Simulation summary

According to r²SCAN with HSE06 band edges, Ni on Al's site in InAlP2 (P-4m2) (remark: this method missed its lab check on levels) has a 0–0 transition energy for electron capture starting from charge state 0 of 1.56 eV, a lattice reorganization energy λ (e⁻ capture, initial q = 0) of 0.24 eV, a mean phonon energy ħω for electron capture at q = 0 of 32 meV, a lower-bound estimate of the Huang–Rhys parameter S for electron trapping in charge state 0 of 7.4, a classical barrier height Eb for radiationless electron capture at defect charge 0 of 1.86 eV and a full width at half maximum of the emission band at room temperature for electron capture at charge 0 of 0.28 eV.